GaIrSrBa (R3m), (11-20) surface, film 8.7 angstroms in thickness by r2SCAN+SOC => DOS near EF (about ±0.2 eV) 0.730 states/eV per atom
Hf3S2SeTe3 (P31m), freestanding sheet, N = 3 layers by LDA => DOS near EF (about ±0.2 eV) 0.212 states/eV per atom